AlN, layered hexagonal, buckling suppressed by constraint, cation-site dopants Ga (8.33%) and Y (8.33%) (stress-free, Al<sub>40</sub>Ga<sub>4</sub>Y<sub>4</sub>N<sub>48</sub> SQS supercell, one configuration) was studied in r²SCAN+rVV10, where its ECN(Al) equals 4.5, its mean bond length around Al equals 1.953 Å, its ECN(Ga) equals 4.7, its mean bond length around Ga equals 2.013 Å, its ECN(Y) equals 4.8 and its mean bond length around Y equals 2.196 Å.
An ordered monolayer of the thiol C10H5F17S (R-SH → RS* + ½ H2, R = 1H,1H,2H,2H-perfluorodecyl) on bare TiC(100) surface (areal density 3.57 nm⁻², 2-molecule supercell) was studied in rev-vdW-DF2 (remark: this kind of calculation missed its lab check), where its monolayer height, measured from the uncoated surface's highest atom to the molecules' highest atom with H omitted equals 14.6 Å.